tellurium in P3₂21 by r²SCAN+D3(BJ) => crystal density 5.672 g/cm³, avg. NN distance r_NN 2.763 Å, lattice parameter a 8.404 Å, c 5.497 Å, mean Te-site bond distance (CN = 2) 2.763 Å [experiment: Te (rhombic): density = 6.24 g/cm³ (293 K)]